Calculated properties

| compound | symmetry | theory | result |
|---|---|---|---|
| Cu2TiF6 | P-31m | LDA+U | calculated smallest direct gap 1.967 eV |
| AuCNS | Pnnm | HISS | highest zone-centre vibration of the computed cell 2341 cm⁻¹ |
| Zr2N | Pnnm | vdW-DF | energy of formation -1.39 eV/atom |
| MgSn3 | Pm-3m | PBEsol | volume 24.9 Å³/atom |